According to r²SCAN+rVV10, polar orthorhombic (Pca21) HfO2 with 25% Zr on the cation sites, the dopants filling adjacent cation planes in turn, normal to the b axis (stress-free conditions, Hf24Zr8O64 computational cell, concerted polarization reversal of the whole cell via the tetragonal state) (remark: not checked against measurements) has a ΔEsw (switching barrier) of 73.8 meV per formula unit, an energy of the switched state referenced to the as-built state, dopants staying on the same sites of -0.1 meV per formula unit and a c-axis spontaneous polarization, half the polarization change on switching of 53.8 μC/cm2. At the DFT (PBEsol) level, polar orthorhombic (Pca21) ZrO2 with Ca on 3.12% of the cation sites and compensating vacancies on 1.56% of the O sites ((001) thin film, in-plane biaxial strain 0%, one Zr31CaO63 quasirandom supercell, homogeneous ferroelectric switching along the Pbcm path in which O²⁻ penetrates the cation planes) (remark: not checked against measurements) shows a ΔEsw (switching barrier) of 138.3 meV per formula unit, an energy of the switched state referenced to the as-built state, dopants staying on the same sites of -0.1 meV per formula unit and a c-axis spontaneous polarization, half the polarization change on switching of 65.2 μC/cm2. At the HSE06 on r²SCAN+rVV10 geometries level, wurtzite AlN alloyed with In at 25% of cation sites, where In-containing and In-free basal cation planes alternate (lowest unconstrained ferroelectric switching pathway identified for 48 f.u., Al36In12N48 supercell, zero external stress) (remark: not checked against measurements) shows a ΔEsw (switching barrier) of 99.7 meV per formula unit. According to r²SCAN+rVV10, wurtzite Al0.75Sc0.25N with La on 8.33% of the cation sites (stress-free, one quasi-random Al32Sc12La4N48 cell, uniform polarization reversal through the layered hexagonal structure) (remark: not checked against measurements) has a ΔEsw (switching barrier) of 182.1 meV per formula unit, an energy of the switched state referenced to the as-built state, dopants staying on the same sites of 23.3 meV per formula unit and a c-axis spontaneous polarization, half the polarization change on switching of 110.8 μC/cm2.